the reaction MoI4* → MoI3* + I* on Mo(110) precovered with 10.7 Si per nm², 1.12 nm² cell by optB88-vdW//rev-vdW-DF2 (remark: the same calculation in rev-vdW-DF2 missed its lab check on clean surfaces' barriers; an adsorbed state may be short-lived) => intrinsic activation energy of the surface step, from the adsorbed reactant 0.04 eV
elementary step C2H5* + * → CH3CH* + H* on Rh(100) by RPBE//rev-vdW-DF2 => intrinsic activation energy of the surface step, from the adsorbed reactant 0.31 eV